Simulation summary

[SCAN+rVV10] Al2InNAs2 (#119), +2% biaxial strain in the (001) plane: strain energy = 6.265 meV atom⁻¹, mean in-plane stress σ∥ (positive = tensile) = 2.667 GPa
[r²SCAN] MgAlNS (P4/mmm): formation energy from the elements = -0.77 eV/atom